Computed values

initially bare wurtzite ZnO(10-10), after adsorbing 6.0 HBr per nm², 1.34 nm² cell / HSE06//r²SCAN+rVV10 (remark: a rebuilt layer, which a real surface needn't reach) / vacuum potential energy step change from the unmodified surface, relative to the deep-slab potential: 1.67 eV
initially clean monoclinic HfO2(-111) with 5.3 × 10¹⁴ O atoms per cm² replaced, each by 2 F atoms, 1.31 nm² surface cell / r²SCAN+rVV10 / vacuum potential energy step change from the unmodified surface, relative to the deep-slab potential: 1.58 eV
OH-terminated a-Al2O3 (rearranged) after substitution of Br for 1.8 OH per nm², 1.11 nm² surface cell / r²SCAN+rVV10 (remark: a rebuilt layer, which a real surface needn't reach; one patch of a glass that a learned potential made) / vacuum potential energy step change from the unmodified surface, relative to the deep-slab potential: 1.44 eV
Si(110)-H surface (one H on each top Si atom) at an adsorbed HF coverage of 0.8 per nm², 1.25 nm² surface cell / RPBE//r²SCAN+rVV10 (remark: a rebuilt layer, which a real surface needn't reach; r2SCAN+rVV10 missed its lab check on level shifts) / vacuum potential energy step change from the unmodified surface, relative to the deep-slab potential: 0.29 eV